Simulation summary

At the HSE06 on r²SCAN geometries level, an O atom (bonded to 2 In and 2 Zn; 3.78 Å from the defect) at an O vacancy holding one H (charge -1; as H on metal; the missing O was bonded to 2 In, 1 Ga and 1 Zn; nearest metals Zn at 2.1 Å, Ga at 2.2 Å, In at 2.6 Å, Ga at 3.2 Å and In at 3.2 Å) in low-density amorphous InGaZnO4 (4.75 g/cm³) (remark: such values missed their lab check; a learned potential made the glass; it may ionize in a larger cell; metals trap two of the electrons, and in HSE06 such forms are almost never as stable as charge +1; includes a lasting rearrangement of the glass) shows a C_Q(¹⁷O) of 3.44 MHz.
At the DFT (r2SCAN) level, an O atom (bonded to 2 Ga and 1 Zn; to 2 Ga and 2 Zn without the defect; 3.94 Å from the defect) at an O vacancy (charge +2; the missing O was bonded to 1 In, 1 Ga and 1 Zn; nearest metals In at 2.2 Å, Ga at 2.5 Å, Zn at 2.7 Å, Zn at 3.0 Å and Ga at 3.8 Å) in amorphous In-Ga-Zn-O (In:Ga:Zn = 1:3:2) (remark: such values missed their lab check; a learned potential made the glass; includes a lasting rearrangement of the glass; the sign means little, as η is near 1) shows a C_Q(¹⁷O) of -4.58 MHz and a η_Q of 0.97.
According to r²SCAN with semicore states, an O atom (bonded to 2 In, 1 Ga and 1 Zn at 2.00 to 2.24 Å) in amorphous In-Ga-Zn-O (In:Ga:Zn = 4:1:1) (sample 2, generated by quenching, no defect introduced) (remark: such values missed their lab check; a learned potential made the glass) has a C_Q(¹⁷O) of -1.91 MHz.
According to DFT (r2SCAN), an O atom (bonded to 2 In and 2 Zn at 1.94 to 2.17 Å) in amorphous In-Ga-Zn oxide (In:Ga:Zn = 3:1:2) (defect-free, quenched sample 2) (remark: such values missed their lab check; a learned potential made the glass) has a C_Q(¹⁷O) of 4.01 MHz and a η_Q of 0.27.
According to LAK on r²SCAN geometries, an O atom (bonded to 1 In, 2 Ga and 1 Zn; 2.71 Å from the defect) at interstitial H (charge +1; as a hydroxyl; nearest metals Ga at 2.4 Å, Zn at 2.4 Å, Ga at 2.6 Å, In at 2.9 Å and Ga at 3.1 Å) in amorphous In-Ga-Zn-O (In:Ga:Zn = 1:3:6) (remark: such values missed their lab check; a learned potential made the glass) has a C_Q(¹⁷O) of 2.32 MHz.
At the LAK on r²SCAN geometries level, an O atom (bonded to 1 In, 1 Ga and 1 Zn at 1.82 to 2.29 Å) in amorphous In-Ga-Zn-O (In:Ga:Zn = 1:1:2) (sample 4, generated by quenching, no defect introduced) (remark: such values missed their lab check; a learned potential made the glass) shows a C_Q(¹⁷O) of 5.04 MHz.
At the HSE06 on r²SCAN geometries level, an O atom (bonded to 3 In and 1 Zn; 3.40 Å from the defect) at interstitial H (charge -1; as a hydroxyl; nearest metals Zn at 2.4 Å, In at 2.6 Å, In at 2.6 Å, In at 3.0 Å and In at 3.0 Å) in amorphous In-Ga-Zn-O (In:Ga:Zn = 4:2:3) (remark: such values missed their lab check; a learned potential made the glass; it may ionize in a larger cell; metals trap two of the electrons, and in HSE06 such forms are almost never as stable as charge +1; includes a lasting rearrangement of the glass; the sign means little, as η is near 1) shows a C_Q(¹⁷O) of 3.30 MHz.
At the DFT (r2SCAN) level, an O atom (bonded to 2 In and 1 Ga; 3.02 Å from the defect) at an O vacancy (charge +2; the missing O was bonded to 1 In and 2 Ga; nearest metals Ga at 1.7 Å, Ga at 1.8 Å, In at 2.1 Å, Ga at 3.0 Å and Ga at 3.2 Å) in amorphous indium gallium oxide with an atomic In:Ga ratio of 1:1 (remark: such values missed their lab check; a learned potential made the glass) shows a C_Q(¹⁷O) of 6.06 MHz and a η_Q of 0.30.
According to DFT (r2SCAN), an O atom (bonded to 2 In and 1 Ga; 2.90 Å from the defect) at an O vacancy holding one H (charge +1; as H on metal; the missing O was bonded to 2 In and 1 Ga; nearest metals In at 1.9 Å, In at 2.1 Å, Ga at 2.6 Å, Ga at 3.1 Å and Ga at 3.3 Å) in amorphous indium gallium oxide with an atomic In:Ga ratio of 2:1 (remark: such values missed their lab check; a learned potential made the glass) has a C_Q(¹⁷O) of 5.23 MHz and a η_Q of 0.20.
According to LAK on r²SCAN geometries, an O atom (bonded to 2 In and 2 Zn at 1.97 to 2.21 Å) in amorphous In-Zn oxide (In:Zn = 1:3) (defect-free, quenched sample 2) (remark: such values missed their lab check; a learned potential made the glass; the sign means little, as η is near 1) has a C_Q(¹⁷O) of 2.43 MHz.
According to HSE06 on r²SCAN geometries, an O atom (bonded to 3 In and 1 Zn; 1.70 Å from the defect) at an O vacancy (charge +2; the missing O was bonded to 2 In and 2 Zn; nearest metals In at 2.2 Å, In at 2.3 Å, Zn at 2.4 Å, Zn at 2.8 Å and Zn at 3.0 Å) in amorphous In-Ga-Zn-O (In:Ga:Zn = 3:1:1) (remark: such values missed their lab check; a learned potential made the glass) has a C_Q(¹⁷O) of 2.99 MHz.
According to HSE06 on r²SCAN geometries, an O atom (bonded to 3 Ga; 2.92 Å from the defect) at interstitial H (charge +1; as a hydroxyl; nearest metals Ga at 2.5 Å, Ga at 2.5 Å, Ga at 2.7 Å, Ga at 2.7 Å and Ga at 2.8 Å) in amorphous In-Ga-Zn oxide (In:Ga:Zn = 1:4:1) (remark: such values missed their lab check; a learned potential made the glass) has a C_Q(¹⁷O) of 6.01 MHz.
At the DFT (r2SCAN) level, an O atom (bonded to 2 In and 2 Zn; 3.18 Å from the defect) at an O vacancy holding two H (charge 0; as two H on metals; the missing O was bonded to 2 In and 2 Zn; nearest metals Zn at 2.0 Å, In at 2.1 Å, In at 2.2 Å, Zn at 2.5 Å and Zn at 3.4 Å) in amorphous In-Ga-Zn-O (In:Ga:Zn = 2:1:1) (remark: such values missed their lab check; a learned potential made the glass) shows a C_Q(¹⁷O) of -3.70 MHz and a η_Q of 0.42.
At the HSE06 on r²SCAN geometries level, an O atom (bonded to 2 In and 1 Ga; 3.12 Å from the defect) at an O vacancy (charge +2; the missing O was bonded to 3 In; nearest metals In at 2.3 Å, In at 2.5 Å, In at 2.6 Å, In at 2.6 Å and Ga at 3.5 Å) in amorphous indium gallium oxide with an atomic In:Ga ratio of 3:1 (remark: such values missed their lab check; a learned potential made the glass; the sign means little, as η is near 1) shows a C_Q(¹⁷O) of 4.94 MHz.
At the LAK on r²SCAN geometries level, an O atom (bonded to 2 In and 2 Zn; 3.62 Å from the defect) at an O vacancy (charge 0; the missing O was bonded to 4 In; nearest metals In at 1.8 Å, In at 2.0 Å, In at 2.8 Å, In at 2.8 Å and In at 3.7 Å) in amorphous indium zinc oxide with an atomic In:Zn ratio of 5:1 (remark: such values missed their lab check; a learned potential made the glass; the structure isn't a minimum in HSE06; it may ionize in a larger cell; includes a lasting rearrangement of the glass) shows a C_Q(¹⁷O) of -3.46 MHz.
According to LAK on r²SCAN geometries, an O atom (bonded to 4 In; 3.14 Å from the defect) at an O vacancy holding two H (charge 0; as two H on metals; the missing O was bonded to 4 In; nearest metals In at 2.1 Å, In at 2.2 Å, In at 2.3 Å, In at 2.3 Å and In at 3.4 Å) in amorphous In-Ga-Zn-O (In:Ga:Zn = 10:1:1) (remark: such values missed their lab check; a learned potential made the glass) has a C_Q(¹⁷O) of -1.59 MHz.
According to DFT (r2SCAN), an O atom (bonded to 1 In and 3 Zn; 3.33 Å from the defect) at an O vacancy (charge 0; the missing O was bonded to 4 Zn; nearest metals Zn at 1.4 Å, Zn at 1.7 Å, Zn at 2.1 Å, Zn at 2.5 Å and Zn at 3.6 Å) in amorphous In-Zn oxide (In:Zn = 1:5) (remark: such values missed their lab check; a learned potential made the glass) has a C_Q(¹⁷O) of 1.83 MHz and a η_Q of 0.37.
According to LAK on r²SCAN geometries, an O atom (bonded to 3 Ga at 1.80 to 1.93 Å) in amorphous indium gallium oxide with an atomic In:Ga ratio of 1:5 (sample 1, generated by quenching, no defect introduced) (remark: such values missed their lab check; a learned potential made the glass; the sign means little, as η is near 1) has a C_Q(¹⁷O) of -4.96 MHz.
According to DFT (r2SCAN), an O atom (bonded to 2 In and 1 Ga at 1.96 to 2.09 Å) in amorphous In-Ga-Zn-O (In:Ga:Zn = 3:2:1) (sample 1, generated by quenching, no defect introduced) (remark: such values missed their lab check; a learned potential made the glass) has a C_Q(¹⁷O) of 4.86 MHz and a η_Q of 0.83.